DFT-r2SCAN gives TiV2Rh9 [P4/mmm] an average Bader charge of Ti of 1.56 e, an average Bader charge of V of 1.30 e and an average Bader charge of Rh of -0.46 e.
DFT-r2SCAN gives Ca3AuSi2 [P21/c, no. 14] an average Bader charge of Ca of 1.36 e, an average Bader charge of Au of -1.71 e and an average Bader charge of Si of -1.18 e.